DFT results

With PET-MAD-S 1.6 (machine-learned potential), we obtain for Cs3RhF6 (R-3) a c44 of 15.61 GPa, a Poisson's ratio (Hill) of 0.380, an isotropic aggregate VP of 3.132 km s⁻¹, a S-wave velocity of the polycrystalline material of 1.376 km s⁻¹ and a ΘD (elastic) of 167.0 K.
Calculations on In2MnMo3C2 (P3m1, no. 156) with PET-OMat-S (machine-learned potential) yield a c44 of 81.60 GPa, a Poisson's ratio (Hill) of 0.280, an isotropic aggregate VP of 5.475 km s⁻¹, a S-wave velocity of the polycrystalline material of 3.028 km s⁻¹ and a ΘD (elastic) of 414.6 K.
With PET-OMat-S (machine-learned potential), we obtain for HgCd3SeTe3 (P3m1, no. 156) a c44 of 11.74 GPa, a Poisson's ratio (Hill) of 0.329, an isotropic aggregate VP of 3.012 km s⁻¹, a S-wave velocity of the polycrystalline material of 1.521 km s⁻¹ and a ΘD (elastic) of 155.5 K.
Calculations on Nb3TiB2Sn2 (P3m1, no. 156) with PET-OMAD-S (machine-learned potential) yield a c44 of 99.39 GPa, a Poisson's ratio (Hill) of 0.263, an isotropic aggregate VP of 5.587 km s⁻¹, a S-wave velocity of the polycrystalline material of 3.171 km s⁻¹ and a ΘD (elastic) of 416.3 K.
Calculations on Mo2Ti2Nb3 (R-3m, no. 166) with PET-OMAD-S (machine-learned potential) yield a c44 of 37.78 GPa, a Poisson's ratio (Hill) of 0.409, an isotropic aggregate VP of 4.854 km s⁻¹, a S-wave velocity of the polycrystalline material of 1.907 km s⁻¹ and a ΘD (elastic) of 253.3 K.
With PET-OMat-S (machine-learned potential), we obtain for Co3Ni5 (P4/mmm) a c44 of 134.5 GPa, a Poisson's ratio (Hill) of 0.284, an isotropic aggregate VP of 5.988 km s⁻¹, a S-wave velocity of the polycrystalline material of 3.286 km s⁻¹ and a ΘD (elastic) of 493.6 K.
With SevenNet-0 (machine-learned potential), we obtain for HfZr2SrBa2O9 (P-3m1, no. 164) a c44 of 95.60 GPa, a Poisson's ratio (Hill) of 0.262, an isotropic aggregate VP of 6.574 km s⁻¹, a S-wave velocity of the polycrystalline material of 3.735 km s⁻¹ and a ΘD (elastic) of 501.2 K.
Calculations on Hf2Ba3Se7 (I4/mmm, no. 139) with PET-OMat-S (machine-learned potential) yield a c44 of 19.64 GPa, a Poisson's ratio (Hill) of 0.287, an isotropic aggregate VP of 3.752 km s⁻¹, a S-wave velocity of the polycrystalline material of 2.050 km s⁻¹ and a ΘD (elastic) of 217.8 K.
With r2SCAN meta-GGA, we obtain for CuIrSc2 (Fm-3m, no. 225) a c44 of 62.51 GPa, a Poisson's ratio (Hill) of 0.338, an isotropic aggregate VP of 4.836 km s⁻¹, a S-wave velocity of the polycrystalline material of 2.392 km s⁻¹ and a ΘD (elastic) of 312.6 K.
With PET-OMat-S (machine-learned potential), we obtain for CoTa4W5 (P4/mmm, no. 123) a c44 of 66.42 GPa, a Poisson's ratio (Hill) of 0.367, an isotropic aggregate VP of 4.404 km s⁻¹, a S-wave velocity of the polycrystalline material of 2.016 km s⁻¹ and a ΘD (elastic) of 266.2 K.
Calculations on Ga2AlIn3As3Sb3 (P31m, no. 157) with GGA-PBEsol yield a c44 of 21.67 GPa, a Poisson's ratio (Hill) of 0.282, an estimated Vickers hardness (empirical correlation) of 4.124 GPa, an isotropic aggregate VP of 4.105 km s⁻¹, a S-wave velocity of the polycrystalline material of 2.260 km s⁻¹ and a ΘD (elastic) of 245.5 K.
With vdW-DF2, we obtain for NaTlHg2Sb2 (P-3m1) a c44 of 5.59 GPa, a Poisson's ratio (Hill) of 0.351, an isotropic aggregate VP of 2.003 km s⁻¹, a S-wave velocity of the polycrystalline material of 0.960 km s⁻¹ and a ΘD (elastic) of 98.68 K.